formula; space group; system; method; remark; result
bare rutile TiO2(110); -; ordered monolayer of the carboxylic acid C13H10O2 (R-COOH → RCOO* + H*, R = biphenyl-4-yl, H* on a surface anion), 5.23 molecules per nm², 2 per cell; rev-vdW-DF2; "this kind of calculation missed its lab check; sensitive to the slab's thickness; such changes were mostly too negative; not every molecule is bonded to the surface; protons moved, so the layer isn't quite the equation's product"; change in work function on coating (the step in the vacuum level, with no band bending) -2.50 eV
Nb; Im-3m; Rh migration by the interstitial mechanism; optB86b-vdW on r2SCAN geometries; the same calculation in r2SCAN missed its lab check; energy of the highest saddle above the substitutional guest 3.62 eV
bare CoSi2(111), ending in a Si-Co-Si trilayer; -; ordered monolayer of the carboxylic acid C13H26O2 (R-COOH → RCOO* + ½ H2, R = dodecyl), 5.47 molecules per nm², 2 per cell; r2SCAN+rVV10 on rev-vdW-DF2 geometries; not checked against measurements; work function of the uncoated surface 5.34 eV
bare Pnma-NiSi(010) (shortest cell edge along b); -; "surface Ni atom (bonded to 5 Si, and to I of the adsorbate; level with the adsorbate-free surface's top heavy atom) beside intact adsorbed SiI4, coverage 0.89 per nm²"; PBEsol ΔSCF on r2SCAN+rVV10 geometries; "its lab check passed, but had no case like this; the thin slab distorts; the surface is metastable, as it has a lower form; partly dissociated, with a bond stretched by over 18%; at best metastable, as a reacted form is lower"; core-level Ni 2p3/2 binding-energy shift (relative to the substrate's own line) -0.89 eV
Cu diffusion along the coincidence interface of Ru(0001) with N-terminated wurtzite AlN(000-1); -; matched at 4:3 surface cells, rotated by 30°, AlN strained by 0.5% and 0.5%; RPBE; "the same calculation in r2SCAN missed its lab check; an idealized interface"; "energy of the substitutional Cu above the most stable state of Cu there 0.00 eV; energy of the pair of substitutional Cu and a vacancy on Ru sites above the most stable state of Cu there 0.64 eV"
amorphous gallium zinc oxide (Ga:Zn = 1:5 in atomic ratio) with interstitial oxygen; -; at a site where it rests at charge 0 as a peroxide ion, with O bonded to Ga at 1.93 Å, Zn at 2.03 Å, Zn at 2.18 Å, and O bonded to Zn at 2.07 Å, Ga at 2.25 Å; DD-PBE0; "a learned potential made the glass; not checked against measurements, and a related check on crystals missed; a single hole may be bound too weakly; one site in one model; includes a lasting rearrangement of the glass"; "transition level below conduction band (-1/-2) 2.00 eV; transition level above valence band (-1/-2) 1.59 eV"
glassy Ga₂O₃; -; nearest metal to an H on metal at an O vacancy holding two H (charge 0); r2SCAN ΔSCF; "not checked against measurements; a learned potential made the glass"; "core-level Ga 2p binding-energy shift (relative to its element's mean in the defect-free film, mean over 16 sites where that is Ga) -0.07 eV; core-level Ga 2p binding-energy shift (relative to its element's mean in the defect-free film, lowest of 16 sites where that is Ga) -0.80 eV; core-level Ga 2p binding-energy shift (relative to its element's mean in the defect-free film, highest of 16 sites where that is Ga) 0.60 eV; scatter (1σ) of the core-level Ga 2p binding-energy shift (over 16 sites where that is Ga) 0.37 eV; core-level Ga 2p binding-energy shift (relative to its element's mean in the defect-free film, mean over the 7 sites where it's bonded to 3 O and 1 H) -0.12 eV; core-level Ga 2p binding-energy shift (relative to its element's mean in the defect-free film, mean over the 7 sites where it's bonded to 4 O and 1 H) -0.02 eV"
α-cristobalite SiO2(101) with 4.9 single silanols per nm²; -; "band of the O-H stretch of weakly hydrogen-bonded OH bonded to Si (the higher in wavenumber of 2 such; 2 modes per cell) at the reacting site before the step O-H* + Ir(EtCp)(cod) → O-Ir(cod)* + EtCpH (cod = 1,5-cyclooctadiene), 1.6 nm² cell"; r2SCAN+rVV10; not checked against measurements; infrared intensity (per cell, field normal to the surface) 8.9 km/mol
the gas-phase reaction Ni(CO)3(NCMe) → Ni(CO)2(NCMe) + CO; -; NCMe: acetonitrile; a collision-limit estimate on ωB97M-V//PBE0-D3(BJ); "not checked against measurements; unsure, as CCSD(T) disagrees"; log10 of an upper bound on the high-pressure rate constant in s⁻¹ (200 °C) 8.3
clean W(110); -; "C atom (in CH3Al; bonded to 3 H and Al) of the adsorbed product of the step AlMe2* → AlMe* + Me* (earlier: AlMe3 monomer dissociates at its bond to Me), coverage 0.88 per nm²"; RPBE ΔSCF on r2SCAN+rVV10 geometries; "not checked against measurements; the product may have lower forms; a charge-transfer final state, so the main line may lie higher"; core-level C 1s binding-energy shift (relative to C bonded to 3 H and Al in gaseous AlMe3, after adding the adsorbate-free surface's work function) -1.29 eV
indium gallium oxide (amorphous, 1 In per 1 Ga); -; "O atom (neighbours Ga at 1.88 Å (which has 5 O), Ga at 1.92 Å (3 O), In at 2.08 Å (5 O); 3.23 Å from the defect) at an O vacancy with one H 3.2 Å away (charge -1; as H on metal; the missing O was bonded to 1 In and 2 Ga; the metals nearest to the vacant site are In at 1.7 Å, Ga at 1.7 Å, Ga at 2.2 Å, Ga at 2.6 Å and Ga at 3.5 Å)"; HSE06 ΔSCF on r2SCAN geometries; "not checked against measurements; a learned potential made the glass; metals trap two of the electrons, and in HSE06 such forms are almost never as stable as charge +1; includes a lasting rearrangement of the glass; without the cell's charged background, about 0.2 eV higher per unit of positive charge"; core-level O 1s binding-energy shift (relative to its element's mean in the defect-free film) -0.51 eV
B on 1L 1T-SnS₂ (one adsorbed atom); -; -; transition-state theory on rev-vdW-DF2 with r2SCAN+rVV10's prefactor; the same calculation in r2SCAN+rVV10 missed its lab check on barriers; "rate per path of hopping in the easiest direction (25 °C) 2.3e-17 s⁻¹; rate per path of hopping in the easiest direction (100 °C) 2.3e-11 s⁻¹; rate per path of hopping in the easiest direction (250 °C) 0.00017 s⁻¹; rate per path of hopping in the easiest direction (400 °C) 1.1 s⁻¹"
clean Cu(100); -; "Cl atom (in Cl4W; bonded to W, and to Cu of the surface; one of 4 alike) of the adsorbed product of the step WCl5 → WCl4* + Cl*, coverage 0.99 per nm²"; RPBE ΔSCF on r2SCAN+rVV10 geometries; "its lab check passed, but had no case like this; may be in another magnetic state; the product may have lower forms"; core-level Cl 2p3/2 binding energy (from the Fermi level, calibrated to one measured line) 198.47 eV
gallium zinc oxide (amorphous, 1 Ga per 1 Zn); -; "O atom (neighbours Ga at 1.83 Å (which has 4 O), Zn at 1.92 Å (4 O), Zn at 2.00 Å (3 O); 3.23 Å from the defect) at an O vacancy (charge 0; the missing O was bonded to 4 Zn; nearest metals Zn at 1.8 Å, Zn at 1.8 Å, Zn at 1.9 Å, Zn at 3.0 Å and Ga at 3.3 Å), 1 eV broadening, energy scale calibrated to ZnO's measured peak"; LAK with a full core hole on r2SCAN geometries; "such values missed their lab check; a learned potential made the glass"; "onset of the O K-edge absorption (where the cross-section reaches 0.25 Mb) 531.61 eV; centroid of the O K-edge absorption (over 528 to 548 eV) 538.72 eV; peak energy of the O K-edge absorption (1st of 4 peaks) 533.1 eV; peak energy of the O K-edge absorption (2nd of 4 peaks) 534.8 eV; peak energy of the O K-edge absorption (3rd of 4 peaks) 538.1 eV; peak energy of the O K-edge absorption (4th of 4 peaks) 545.4 eV"
surface reaction C5H4(C2H5)* + O* → cyclo[C(CH₂CH₂)CHCHCHCH]* + OH* on the (100) facet of Ir; -; -; rev-vdW-DF2; -; "C-H distance in the transition state (breaking bond) 1.37 Å; H-O distance in the transition state (forming bond) 1.34 Å; magnitude of the transition state's imaginary frequency (rigid slab) 1519 cm-1; net Bader charge on the adsorbate in the transition state -0.79 e; zero-point correction to the forward barrier -0.16 eV"
Si diffusion along the coincidence interface of Rh(111) with bcc Ta(110); -; matched at 6:5 surface cells, rotated by 19.5°, Ta strained by -0.4% and -2.4%; RPBE; "the same calculation in r2SCAN missed its lab check; an idealized interface; metastable, as the host can rebuild around the defect; may depend on the cell's width"; "migration barrier of the pair of substitutional Si and a vacancy on Rh sites (along [-101]) 0.87 eV; migration barrier of the pair of substitutional Si and a vacancy on Rh sites (along [1-21]) 0.87 eV"
3C-silicon carbide; -; carbon–oxygen defect pair (CSi–OC), 3C polytype, charge +1, C3v symmetry, local vibrational mode: the 2nd highest of 2, mostly of atoms other than the defect's C and O, 2-fold degenerate, in a phonon gap; HSE06 at r2SCAN's lattice; its lab check passed, but had no case like this; harmonic wavenumber 713 cm-1
monoclinic HfO2; P21/c; S on O's site next to interstitial Cu, charge +2, spin 1/2, on the O site with 3 Hf at a mean 2.08 Å, about C1 symmetry, nucleus: Hf with 7 O at 2.06 to 2.21 Å and 1 Cu at 2.61 Å, 2.61 Å from the atom with the most spin; DD-PBE0 on HSE06 geometries; "hardly checked against measurements for such a metal; the isotropic part lacks core polarization"; "isotropic ¹⁷⁷Hf hyperfine coupling a -4.61 MHz; axial ¹⁷⁷Hf hyperfine coupling b (A∥ = a + 2b) -0.24 MHz"
a-InGaZnO (In:Ga:Zn = 1:1:2); -; "O atom (bonded to 1 Ga and 3 Zn; to 2 Ga and 1 Zn without the defect; 2.22 Å from the defect) at an O vacancy with one H 3.7 Å away (charge -1; as H on metal; the missing O was bonded to 2 Ga and 1 Zn; the metals nearest to the vacant site are Zn at 1.4 Å, In at 1.9 Å, Zn at 2.3 Å, Ga at 3.0 Å and Zn at 3.3 Å)"; r2SCAN meta-GGA; "such values missed their lab check; a learned potential made the glass; metals trap two of the electrons, and in HSE06 such forms are almost never as stable as charge +1"; "quadrupole coupling C_Q of ¹⁷O 3.06 MHz; field-gradient asymmetry η 0.89"
reaction SiH₃Cl* → SiH₃* + Cl* on Ni-terminated δ-Ni₂Si(100) (axes b < a < c) precovered with 2.9 PF₃ per nm²; -; 1.05 nm² cell; optB88-vdW//rev-vdW-DF2; "the same calculation in rev-vdW-DF2 missed its lab check on clean surfaces' barriers; the barrier may be too high, as the path starts above the reactants' lowest state; the layer rearranges into a higher form than its reference, and a lower one may exist"; "energy of the transition state relative to the gas-phase reactant -0.91 eV; energy of the transition state less that on the clean surface, both relative to the gas 0.15 eV"
tetragonal PbTiO3; P4mm; Nb on Pb's site; r2SCAN with HSE06 band edges; "less sure for a partly filled d or f shell; the host's gap is unsure"; "transition level above valence band (+3/+2) 1.78 eV; transition level below conduction band (+3/+2) 1.28 eV"
perovskite PbTiO3 with 4 Zr for Ti in 8 formula units; -; one quasi-random cell, stress-free, space group Cc, pseudocubic axes a ≤ b ≤ c; r2SCAN+rVV10; "this method missed its lab check; the cell is polar, so this may be a frozen ferroelectric's response"; "soft-mode frequency along a 45 cm-1; soft-mode frequency along b 76 cm-1; soft-mode frequency along c 76 cm-1; soft-mode share of the ionic permittivity along a 0.28; soft-mode share of the ionic permittivity along b 0.32; soft-mode share of the ionic permittivity along c 0.32"
near-interfacial V_O defect with one N atom added, a-HfO₂ on a-SiO₂; -; 0.8 Å into the amorphous SiO2 from interface 1; r2SCAN meta-GGA; "one site in one model; the same calculation in HSE06 missed its lab check"; transition level above valence band of amorphous HfO2 (0/-1) 1.04 eV
amorphous In-Ga oxide (In:Ga = 1:2); -; "O atom (bonded to 3 In and 1 Ga; 2.70 Å from the defect) at an O vacancy holding one H (charge -1; as H on metal; the missing O was bonded to 3 In and 1 Ga; nearest metals Ga at 1.8 Å, In at 2.2 Å, In at 2.4 Å, In at 2.7 Å and Ga at 2.8 Å)"; LAK on r2SCAN geometries; "such values missed their lab check; a learned potential made the glass; metals trap two of the electrons, and in HSE06 such forms are almost never as stable as charge +1; includes a lasting rearrangement of the glass; the sign means little, as η is near 1"; quadrupole coupling C_Q of ¹⁷O 1.63 MHz